Calculated properties

Q: What does r2SCAN give for the (21-30) surface of TaFe2 (P63/mmc)?
A: The surface energy is 3.0 J/m2.

Q: What does PBEsol give for the (111) surface of ZrTiMn4 (F-43m)?
A: The surface energy is 3.1 J/m2.

Q: What does r2SCAN give for the (101) surface of Hf2V2C3 (C2/m)?
A: The surface energy is 2.4 J/m2.

Q: What does r2SCAN+D4 give for a (1 0 1)-oriented surface of mattagamite (CoTe2)?
A: The surface energy is 0.5 J/m2.

Q: What does r2SCAN give for MnNiGe(1 1 1) surface (F-43m)?
A: The surface energy is 1.4 J/m2.

Task: estimate the r2SCAN result for Na2SrSn(1 0 1) surface (Pmmn).
Answer: surface energy 0.4 J/m2

Q: What does r2SCAN give for TaVS6(0 2 1) surface (P-1) (remark: perhaps lowered by a distortion)?
A: The surface energy is 0.1 J/m2.

Q: What does r2SCAN+rVV10 give for BaHgSnTe4(1 2 1) surface (I222)?
A: The surface energy is 0.4 J/m2.

Task: estimate the r2SCAN result for the (110) surface of PrH3 (Fm-3m).
Answer: surface energy 0.8 J/m2

Q: What does r2SCAN give for ThVO3N(1 0 0) surface (C2/m)?
A: The surface energy is 0.7 J/m2.

Q: What does r2SCAN give for YCuS2(0 1 1) surface (P21/c)?
A: The surface energy is 0.6 J/m2.

Task: estimate the r2SCAN result for the (0001) surface of BaIn2Ge6As2 (R-3m).
Answer: surface energy 0.9 J/m2

Q: What does r2SCAN give for FeNiIr2(1 0 1) surface (I-4m2)?
A: The surface energy is 2.5 J/m2.

Task: estimate the r2SCAN result for the (01-12) surface of LiMn3AlO8 (R-3m).
Answer: surface energy 1.0 J/m2

Q: What does r2SCAN give for the (221) surface of RbAu (Pm-3m)?
A: The surface energy is 0.2 J/m2.

Q: What does r2SCAN give for Ba2Sb2Te5(0 1 2) surface (P212121)?
A: The surface energy is 0.2 J/m2.

Q: What does r2SCAN give for CuMg2GaS4(1 0 1) surface (I-4)?
A: The surface energy is 0.8 J/m2.

Task: estimate the r2SCAN result for the (10-10) surface of Y2BiSe (P63/mmc).
Answer: surface energy 0.8 J/m2

Task: estimate the r2SCAN result for Sr7Sc6TiO18(21-31) surface (R-3) (remark: may be polar).
Answer: surface energy 1.2 J/m2

Task: estimate the r2SCAN result for PbGe2O6(10-11) surface (P321).
Answer: surface energy 1.3 J/m2

Task: estimate the r2SCAN result for BaAu2S2(1 0 3) surface (I41/amd).
Answer: surface energy 0.4 J/m2

Q: What does r2SCAN+rVV10 give for Fr2SrCdAt6(2 1 1) surface (I4/m)?
A: The surface energy is 0.2 J/m2.

Q: What does r2SCAN give for the (110) surface of Co5Al4Si (P4/mmm)?
A: The surface energy is 2.1 J/m2.

Q: What does r2SCAN give for Mn8CuAl3B8(0 1 1) surface (P2/m)?
A: The surface energy is 1.9 J/m2.

Task: estimate the r2SCAN result for Ni13Pt2(1 0 0) surface (P-1).
Answer: surface energy 2.2 J/m2

Q: What does r2SCAN give for the (100) surface of TiW4Si3 (I4/mcm)?
A: The surface energy is 2.5 J/m2.

Q: What does r2SCAN give for Zn2BeWN4(1 0 1) surface (I-4)?
A: The surface energy is 1.6 J/m2.

Task: estimate the r2SCAN result for Be4SiC3(1 0 3) surface (I-4m2) (remark: may be polar).
Answer: surface energy 2.0 J/m2

Task: estimate the r2SCAN result for YSc3O6(1 0 -1) surface (P21/m).
Answer: surface energy 1.5 J/m2

Task: estimate the r2SCAN result for the (210) surface of Mn4CoGe (P42/mmc).
Answer: surface energy 1.5 J/m2

Task: estimate the r2SCAN result for the (211) surface of LiAlGeSe4 (I-4).
Answer: surface energy 0.5 J/m2

Q: What does r2SCAN give for Ni5N(1 0 0) surface (I4/m) (spin polarization neglected)?
A: The surface energy is 2.0 J/m2.